Calculated properties

r2SCAN meta-GGA predicts that Y2Sc4WN8 (space group Cm, no. 8) has a net moment of 0.00 μB/atom.
r2SCAN meta-GGA gives Sc2InB3 (space group P-3m1, no. 164) a net moment of 0.00 μB/atom.
r²SCAN+rVV10 gives Ca2Th5N6Cl2F4 (space group R-3m) a net moment of 0.00 μB/atom.
r2SCAN meta-GGA predicts that Li6Al7O14 (space group R-3, no. 148) (remark: the magnetic order is undecided) has a net moment of 0.04 μB/atom.
r²SCAN+U predicts that CuMn2AlO6 (space group P1) has a net moment of 0.20 μB/atom.
r²SCAN+rVV10 gives Na4CuSc2In3ZrS12 (space group P2_1/m, no. 11) a net moment of 0.00 μB/atom.
r2SCAN meta-GGA gives Hf2TlSi2Sb2 (space group I4/mmm, no. 139) a net moment of 0.00 μB/atom.
r²SCAN+rVV10 predicts that Cs6Ta5NbBrF35 (space group P1) has a net moment of 0.00 μB/atom.
r2SCAN meta-GGA gives K7BaW8O24 (space group Pm-3m) a net moment of 0.00 μB/atom.
r2SCAN meta-GGA predicts that KLu2Sc3Ir4Au2 (space group P4/mmm, no. 123) has a net moment of 0.00 μB/atom.
r²SCAN+rVV10 gives CuF2 (space group Pnnm) a net moment of 0.33 μB/atom.
r2SCAN meta-GGA gives Rh2Pt6P3 (space group I4_1md, no. 109) a net moment of 0.00 μB/atom.
r2SCAN meta-GGA predicts that SrLaGaTiO6 (space group R3) has a net moment of 0.00 μB/atom.
r2SCAN meta-GGA predicts that BaW6N9 (space group P-62m, no. 189) has a net moment of 0.00 μB/atom.
r²SCAN+rVV10 predicts that PbCd2Te4 (space group I-42m, no. 121) has a net moment of 0.00 μB/atom.
r2SCAN meta-GGA gives In18WN20 (space group Pmn2_1, no. 31) a net moment of 0.00 μB/atom.
HSEsol predicts that Ca7CdZn16Sb16 (space group C2/m, no. 12) has a net moment of 0.00 μB/atom.
r²SCAN+rVV10 gives K2SrTeI2 (space group Ibam, no. 72) a net moment of 0.00 μB/atom.
r²SCAN+rVV10 predicts that Rb8Hg2Al5VTe16 (space group P-42m, no. 111) has a net moment of 0.00 μB/atom.
r²SCAN+rVV10 gives RbNaBa5Sc4Sn4 (space group I4mm, no. 107) (remark: the magnetic order is undecided) a net moment of 0.00 μB/atom.
r2SCAN meta-GGA predicts that Fe5Ga3 (space group Cmmm, no. 65) has a net moment of 1.63 μB/atom.
r2SCAN meta-GGA predicts that LiBTeO5 (space group C2/c) has a net moment of 0.00 μB/atom.
r²SCAN+rVV10 predicts that Y5Ge4Se14 (space group P1, no. 1) has a net moment of 0.00 μB/atom.
r²SCAN+rVV10 gives CsScS2 (space group R-3m, no. 166) a net moment of 0.00 μB/atom.